{"formula": "a (111) superlattice of rock-salt MgO and BeO", "case": "5 and 1 cation planes in turn, stress-free, space group C2/m", "xc": "DFT (PBEsol)", "remark": "not checked against measurements", "ω_min of the optical phonons at Γ (48-atom cell, nonanalytic term excluded) [1/cm]": 112, "frequency of the highest zone-center optical mode (48 atoms per cell, no LO/TO splitting) [1/cm]": 1024}
{"formula": "gaseous CH3", "case": "name: methyl radical", "xc": "ωB97M-V//ωB97X-D3(BJ)", "C 2p contribution to the orbital from which the electron is removed in vertical ionisation [%]": 99, "root-mean-square (RMS) radius of the orbital from which the electron is removed in vertical ionization [angstrom]": 1.1}
{"formula": "α-AlF3(01-12), 5c site", "case": "reaction Al* + 3 F* + 2 THF(g) → Al vacancy + AlF3(THF)2(g) at a top Al atom (originally bonded to 5 F), periodic surface cell, 1.92 nm² in area", "xc": "RPBE//r2SCAN+rVV10", "remark": "not checked against measurements", "net reaction energy per atom removed [eV]": 1.83}
{"formula": "amorphous SiO2 on amorphous InGaZnO4", "case": "O vacancy with added H (charge +1; 0.4 Å into the amorphous SiO2 from the interface; nearest its centre are H at 0.0 Å, Si at 1.5 Å and Zn at 1.9 Å) in a stack", "xc": "PBEsol on HSE06 geometries", "remark": "atoms' shifts narrowly missed their lab check; one small model of the interface", "defect-induced Si 2p core-level binding-energy shift without final-state effects, for an individual atom 1.5 Å from the defect centre [eV]": 0.50, "defect-induced Zn 2p core-level binding-energy shift without final-state effects, for an individual atom 1.9 Å from the defect centre [eV]": 0.77, "average initial-state O 1s BE shift due to the defect for 2 atoms 2.5 Å from its center [eV]": 0.59, "defect-induced O 1s core-level binding-energy shift without final-state effects, for an individual atom 2.6 Å from the defect centre [eV]": 0.42, "defect-induced O 1s core-level binding-energy shift without final-state effects, for an individual atom 2.7 Å from the defect centre [eV]": 0.39, "defect-induced O 1s XPS binding energy shift in the initial-state approximation, averaged over the 2 atoms forming the lower-valued of 2 sets located 2.8 Å from the center of the defect [eV]": 0.45}
{"formula": "the third transition state in the aqueous cleavage of the Si-O bond of SiF3-OPO(OH)2 (a cluster model of phosphosilicate glass) by acid hydrolysis with H3O⁺", "case": "3 further explicit waters, etchant at 1 mol/L, associative path; at this point: Si-O breaks and H transfer", "xc": "ωB97M-V/SMD//B3LYP-D4", "Wiberg bond index (WBI) for the Si-O bond to the departing group": 0.23, "partial charge on the central Si from IAO population analysis [e]": 2.08, "net atomic charge of the leaving O from IAO population analysis [e]": -0.96}
{"formula": "gas-phase dissociative ionization e⁻ + Si(nPr)(OMe) → Si(OMe) + nPr⁺ (rearranged) + 2 e⁻", "xc": "PBE0-D3(BJ)//ωB97X-D3(BJ)", "remark": "not checked against measurements", "0 K thermochemical limit for the reaction [eV]": 10.06}
{"formula": "isolated neutral Ni–Zn atom pair", "case": "lowest-lying state found, central collision (b = 0), energy in the centre-of-mass frame", "xc": "scalar-relativistic r2SCAN", "remark": "not checked against measurements", "distance of closest approach at 1 eV [angstrom]": 1.804, "distance of closest approach at 3 eV [angstrom]": 1.661, "distance of closest approach at 10 eV [angstrom]": 1.445, "distance of closest approach at 30 eV [angstrom]": 1.225, "distance of closest approach at 100 eV [angstrom]": 0.979, "distance of closest approach at 300 eV [angstrom]": 0.762}
{"formula": "polar orthorhombic (Pca21) Hf0.5Zr0.5O2 with Ce on 6.25% of the cation sites", "case": "polar-phase (001) in-plane lattice, ε∥ = +2%, this phase in its lowest-energy epitaxial orientation, single quasirandom Hf15Zr15Ce2O64 supercell", "xc": "DFT (r2SCAN)", "remark": "not checked against measurements", "short lattice constant of the pseudocubic cell [angstrom]": 5.022, "intermediate axis length of the pseudocubic unit cell [angstrom]": 5.180, "longest pseudocubic lattice parameter [angstrom]": 5.392}
{"formula": "SiBr3N(CH3)2 adsorbed on Si-terminated NbSi2(10-12)", "xc": "optB88-vdW//rev-vdW-DF2", "remark": "the same calculation in rev-vdW-DF2 missed its lab check on binding energies", "adsorption Gibbs free energy ΔG_ads(T, p) at T = 200 °C and p = 10 Pa, harmonic approximation [eV]": 0.58, "adsorption Gibbs free energy ΔG_ads(T, p) at T = 300 °C and p = 10 Pa, harmonic approximation [eV]": 0.87, "adsorption Gibbs free energy ΔG_ads(T, p) at T = 400 °C and p = 10 Pa, harmonic approximation [eV]": 1.15}
{"formula": "isolated neutral Re–Pb atom pair", "case": "lowest-lying state found, classical elastic scattering, repulsive part of the interaction, vs. relative kinetic energy", "xc": "scalar-relativistic CCSD(T)", "remark": "not checked against measurements; less sure, as one determinant describes the pair poorly", "momentum transfer cross-section σmt at a collision energy of 100 eV [Å²]": 6.09, "momentum transfer cross-section σmt at a collision energy of 300 eV [Å²]": 3.97}
{"formula": "BMe3 adsorbed on amorphous SiO2 with 4.1 OH per nm²", "case": "associative (non-dissociative) adsorption at 0.69 nm⁻²", "xc": "RPBE-D3//r2SCAN+rVV10", "remark": "the same calculation in r2SCAN+rVV10 missed its lab check; one small patch, and a learned potential made the glass; the surface is metastable, as it has a lower form", "E_ads (negative for stable adsorption) [eV]": -0.53}
{"formula": "Y vacancy on Al/Y-terminated D019 Al3Y(10-10)", "case": "non-reconstructed surface, lowest-γ termination", "xc": "PBEsol + transition-state theory with r2SCAN vibrations", "remark": "the same calculation in r2SCAN missed its lab check on pure metals' adatoms; a lower path may exist", "log10 of the [001]-direction defect diffusion coefficient in cm²/s at 300 °C": -20.3, "log10 surface mass diffusivity δD [cm³/s], stoichiometric crystal, [001] direction, 100 °C": -49.4, "log10 surface mass diffusivity δD [cm³/s], stoichiometric crystal, [001] direction, 300 °C": -34.7, "log10 surface mass diffusivity δD [cm³/s], stoichiometric crystal, [001] direction, 400 °C": -30.7}
{"formula": "InGaZnO4 (amorphous, low density, 4.75 g/cm³)", "case": "O atom (of a hydroxyl; neighbours Zn at 2.08 Å (which has 4 O), In at 2.20 Å (5 O), In at 2.21 Å (6 O); H at 0.975 Å; 0.98 Å from the defect) at interstitial H (charge -1; as a hydroxyl; nearest metals In at 2.5 Å, Zn at 2.5 Å, In at 2.8 Å, Ga at 2.9 Å and In at 3.0 Å)", "xc": "r2SCAN ΔSCF", "remark": "a learned potential made the glass; metals trap two of the electrons, and in HSE06 such forms are almost never as stable as charge +1; without the cell's charged background, about 0.2 eV higher per unit of positive charge", "O 1s BE shift vs. mean O BE of the defect-free film [eV]": 1.61}
{"formula": "clean (0001) surface of ruthenium", "case": "C atom (in C5H7CuO2; bonded to H and 2 C, and to Ru of the surface) of the adsorbed product of the step Cu(acac)2 → Cu(acac)* + acac*, surface coverage 0.99 nm⁻²", "xc": "r2SCAN+rVV10", "remark": "the product may have lower forms", "bond distance R(C–H) [angstrom]": 1.09, "length of the shortest carbon–carbon bond [angstrom]": 1.43, "d_max(C–C) [angstrom]": 1.45, "bond length between adsorbate C and surface Ru [angstrom]": 2.28, "z coordinate relative to the highest non-hydrogen atom of the slab without adsorbate [angstrom]": 2.3}
{"formula": "substitutional Cu on Al sites at the (112)[1-10] symmetric tilt grain boundary of θ-phase CuAl2", "case": "a single antisite in a boundary cell of area 0.83 nm²", "xc": "DFT (r2SCAN)", "remark": "not checked against measurements; the fracture surfaces are metastable", "segregation energy at the free surface minus that at the interface per antisite atom (both negative if bound), for the most stable site on either fracture surface [eV]": -0.13, "ΔW_sep/A, antisite atom at its most stable site on either fracture surface [J/m^2]": -0.03, "free-surface segregation energy in CuAl2, antisite at its most stable site on either fracture surface, referenced to a bulk substitutional site (negative if bound) [eV]": -0.87}
{"formula": "gas-phase dissociation Ge(O)Me2⁻ → Ge(O)Me + CH3⁻", "xc": "ωB97M-V//ωB97X-D3(BJ)", "remark": "not checked against measurements", "0 K dissociation energy [eV]": 3.47}